r2SCAN molecular dynamics gives the recoil ejection of Cl from the surface of initially bare monoclinic HfO2(-111), then modified (added HCl: 0.8 per nm²) (kick along the outward normal to the Cl atom, which has 3 Cl-Hf bonds to the surface and is outermost, 1.31 nm² cell at 0 K, one trajectory after a recoil of 6.194 eV) a rise of the Cl (at 8.8 fs) of 0.50 Å, a rise of the Cl (at 19.3 fs) of 1.06 Å, a rise of the Cl (at 29.8 fs) of 1.57 Å, a rise of the Cl (at 40.3 fs) of 2.03 Å and a rise of the Cl (at 52.3 fs) of 2.53 Å. r2SCAN molecular dynamics gives the recoil ejection of Cl from the surface of rearranged form of bare β-Ga2O3(010), then modified (O replaced by 2 Cl: 0.7 per nm²) (1.37 nm² slab at 0 K, outermost Cl with 2 bonds to substrate Ga, launched at 5.854 eV along the outward normal, single run) a rise of the Cl (at 9.45 fs) of 0.52 Å, a rise of the Cl (at 20.18 fs) of 1.05 Å, a rise of the Cl (at 32.43 fs) of 1.58 Å, a rise of the Cl (at 44.01 fs) of 2.02 Å, a rise of the Cl (at 59.67 fs) of 2.54 Å and a rise of the Cl (at 77.21 fs) of 3.04 Å. r2SCAN molecular dynamics predicts that the recoil ejection of Cl from the surface of surface obtained by adding 1.2 Cl atoms per nm² to bare Al(111) (outermost Cl atom with 1 Cl-Al bond to the surface, 4.799 eV recoil along the outward surface normal, 0.83 nm² cell, 0 K, single trajectory) (remark: the fragment may still share charge with the slab where its flight was stopped) has a rise of the Cl (at 10.26 fs) of 0.51 Å, a rise of the Cl (at 22.32 fs) of 1.04 Å, a rise of the Cl (at 36.21 fs) of 1.58 Å, a rise of the Cl (at 49.36 fs) of 2.02 Å, a rise of the Cl (at 67.1 fs) of 2.56 Å and a rise of the Cl (at 83.32 fs) of 3.00 Å.